## amorphous InGaZnO_x (In/Ga/Zn molar ratio 2/1/2), Ga atom (bonded to 4 O at 1.83 to 1.91 Å), defect-free, quenched sample 1
r²SCAN results
remark: such values missed their lab check; a learned potential made the glass; the sign means little, as η is near 1
NQCC C_Q for Ga-71: -14.6 MHz
asymmetry ηQ of the quadrupole coupling tensor: 0.92

## amorphous In-Ga oxide (In:Ga = 1:1), Ga atom (bonded to 4 O at 1.82 to 1.88 Å) (the lower in coupling of 2 such), defect-free, quenched sample 3
LAK on r²SCAN geometries results
remark: such values missed their lab check; a learned potential made the glass
NQCC C_Q for Ga-71: -9.4 MHz

## amorphous InGaZnO_x (In/Ga/Zn molar ratio 2/1/1), Ga atom (bonded to 4 O; 3.46 Å from the defect) at interstitial H (charge -1; as H on metal; nearest metals In at 1.8 Å, In at 1.9 Å, Ga at 2.8 Å, In at 3.4 Å and Ga at 3.5 Å)
LAK on r²SCAN geometries results
remark: such values missed their lab check; a learned potential made the glass; usually not the lowest form at this charge
NQCC C_Q for Ga-71: -21.1 MHz

## amorphous Ga-Zn mixed oxide with a molar Ga-to-Zn ratio of 1:2, Ga atom (bonded to 4 O; 2.37 Å from the defect) at interstitial H (charge -1; as a hydroxyl; nearest metals Zn at 2.4 Å, Ga at 2.4 Å, Zn at 2.4 Å, Zn at 2.7 Å and Zn at 2.7 Å)
r²SCAN results
remark: such values missed their lab check; a learned potential made the glass; metals trap two of the electrons, and in HSE06 such forms are almost never as stable as charge +1
NQCC C_Q for Ga-71: 10.3 MHz
asymmetry ηQ of the quadrupole coupling tensor: 0.61

## amorphous InGaZnO4 of low density (5.53 g/cm³), Ga atom (bonded to 4 O; 3.32 Å from the defect) at interstitial H (charge +1; as a hydroxyl; nearest metals Ga at 2.5 Å, In at 2.7 Å, In at 2.7 Å, In at 2.8 Å and Zn at 3.1 Å)
HSE06 on r²SCAN geometries results
remark: such values missed their lab check; a learned potential made the glass; the sign means little, as η is near 1
NQCC C_Q for Ga-71: 17.0 MHz

## amorphous Ga-Zn mixed oxide with a molar Ga-to-Zn ratio of 2:1, Ga atom (bonded to 4 O; to 5 O without the defect; 2.34 Å from the defect) at an O vacancy holding two H (charge +2; as one H on metal and a hydroxyl; the missing O was bonded to 3 Ga; nearest metals Ga at 1.6 Å, Ga at 2.0 Å, Ga at 2.3 Å, Zn at 3.1 Å and Ga at 3.2 Å)
r²SCAN results
remark: such values missed their lab check; a learned potential made the glass
NQCC C_Q for Ga-71: -19.3 MHz
asymmetry ηQ of the quadrupole coupling tensor: 0.72

## amorphous InGaZnO_x (In/Ga/Zn molar ratio 1/1/2), Ga atom (bonded to 4 O; 3.40 Å from the defect) at an O vacancy (charge +2; the missing O was bonded to 1 In, 1 Ga and 2 Zn; nearest metals Zn at 2.4 Å, Zn at 2.4 Å, Ga at 2.6 Å, Zn at 3.3 Å and Ga at 3.4 Å)
r²SCAN results
remark: such values missed their lab check; a learned potential made the glass; includes a lasting rearrangement of the glass
NQCC C_Q for Ga-71: 36.1 MHz
asymmetry ηQ of the quadrupole coupling tensor: 0.16

## amorphous Ga2O3, Ga atom (bonded to 4 O and 1 H; to 5 O without the defect; 1.80 Å from the defect) at an O vacancy holding two H (charge 0; as two H on metals; the missing O was bonded to 4 Ga; nearest metals Ga at 1.8 Å, Ga at 2.1 Å, Ga at 2.2 Å, Ga at 2.3 Å and Ga at 3.2 Å)
LAK on r²SCAN geometries results
remark: such values missed their lab check; a learned potential made the glass
NQCC C_Q for Ga-71: -15.5 MHz

## amorphous Ga-Zn mixed oxide with a molar Ga-to-Zn ratio of 5:1, Ga atom (bonded to 5 O and 1 H; to 5 O without the defect; 1.97 Å from the defect) at interstitial H (charge -1; as H on metal; nearest metals Ga at 1.7 Å, Ga at 2.0 Å, Ga at 2.5 Å, Zn at 2.9 Å and Ga at 3.1 Å)
LAK on r²SCAN geometries results
remark: such values missed their lab check; a learned potential made the glass; usually not the lowest form at this charge
NQCC C_Q for Ga-71: 12.8 MHz

## amorphous InGaZnO_x (In/Ga/Zn molar ratio 2/2/1), Ga atom (bonded to 5 O; 3.98 Å from the defect) at interstitial H (charge +1; as a hydroxyl; nearest metals Zn at 2.5 Å, Zn at 2.6 Å, Ga at 2.7 Å, In at 2.7 Å and In at 2.9 Å)
LAK on r²SCAN geometries results
remark: such values missed their lab check; a learned potential made the glass
NQCC C_Q for Ga-71: -17.2 MHz

## amorphous Ga-Zn oxide (Ga:Zn = 1:5), Ga atom (bonded to 4 O; 3.99 Å from the defect) at an O vacancy holding one H (charge -1; as H on metal; the missing O was bonded to 1 Ga and 3 Zn; nearest metals Zn at 1.4 Å, Zn at 1.9 Å, Zn at 2.0 Å, Ga at 2.3 Å and Zn at 3.3 Å)
LAK on r²SCAN geometries results
remark: such values missed their lab check; a learned potential made the glass; it may ionize in a larger cell; metals trap two of the electrons, and in HSE06 such forms are almost never as stable as charge +1
NQCC C_Q for Ga-71: 29.2 MHz

## amorphous InGaZnO_x (In/Ga/Zn molar ratio 2/1/3), Ga atom (neighbours O at 1.86, 1.89, 1.89 and 1.93 Å; H at 1.82 Å; nearest metal Zn at 2.87 Å; 1.82 Å from the defect) at an O vacancy holding two H (charge +2; as one H on metal and a hydroxyl; the missing O was bonded to 1 In and 3 Zn; nearest metals Zn at 1.7 Å, Zn at 2.2 Å, Zn at 2.2 Å, In at 2.5 Å and Zn at 3.0 Å)
LAK on r²SCAN geometries results
remark: such values missed their lab check; a learned potential made the glass
NQCC C_Q for Ga-71: -9.6 MHz
asymmetry ηQ of the quadrupole coupling tensor: 0.44

## amorphous In-Ga mixed oxide with a molar In-to-Ga ratio of 1:5, Ga atom (bonded to 5 O at 1.86 to 2.09 Å), defect-free, quenched sample 1
r²SCAN with semicore states results
remark: such values missed their lab check; a learned potential made the glass
NQCC C_Q for Ga-71: 21.0 MHz

## amorphous In-Ga-Zn oxide (In:Ga:Zn = 2:3:1), Ga atom (bonded to 4 O at 1.83 to 1.92 Å), defect-free, quenched sample 1
HSE06 on r²SCAN geometries results
remark: such values missed their lab check; a learned potential made the glass
NQCC C_Q for Ga-71: -25.0 MHz

## amorphous In-Ga oxide (In:Ga = 1:2), Ga atom (bonded to 4 O; 3.87 Å from the defect) at an O vacancy holding one H (charge -1; as H on metal; the missing O was bonded to 2 In and 2 Ga; nearest metals Ga at 1.9 Å, Ga at 2.4 Å, In at 2.5 Å, In at 2.6 Å and In at 2.7 Å)
HSE06 on r²SCAN geometries results
remark: such values missed their lab check; a learned potential made the glass; metals trap two of the electrons, and in HSE06 such forms are almost never as stable as charge +1
NQCC C_Q for Ga-71: 15.9 MHz

## amorphous InGaZnO_x (In/Ga/Zn molar ratio 3/2/1), Ga atom (bonded to 4 O; 3.18 Å from the defect) at interstitial H (charge -1; as a hydroxyl; nearest metals In at 2.6 Å, In at 2.7 Å, In at 2.9 Å, In at 2.9 Å and Ga at 3.2 Å)
LAK on r²SCAN geometries results
remark: such values missed their lab check; a learned potential made the glass; it may ionize in a larger cell; metals trap two of the electrons, and in HSE06 such forms are almost never as stable as charge +1
NQCC C_Q for Ga-71: 20.6 MHz